Calculations on an aluminum-site vacancy adjacent to a substitutional zinc impurity at the aluminum site in α-alumina (charge -2, spin 1, about C1 symmetry, nucleus: Al with 6 O at 1.80 to 2.06 Å, 1.87 Å from the atom with the most spin) with hybrid DFT (HSE06) yield a quadrupole coupling eQVzz/h of ²⁷Al of 1.93 MHz, a field-gradient asymmetry η of 0.46, a net spin on the atom (in its Voronoi cell) of -0.005 electrons, a net s spin on the atom (in its PAW sphere) of -0.002 electrons and a net p spin on the atom (in its PAW sphere) of -0.004 electrons. Calculations on a substitutional yttrium impurity at the aluminum site adjacent to a substitutional silicon impurity at the aluminum site in wurtzite aluminum nitride (No. 186) (charge 0, spin 1/2, about C1 symmetry, nucleus: Al with 4 N at 1.87 to 1.90 Å, 3.13 Å from the atom with the most spin) with DD-PBE0 on HSE06 geometries yield a quadrupole coupling eQVzz/h of ²⁷Al of -2.43 MHz and a net spin on the atom (in its Voronoi cell) of 0.015 electrons.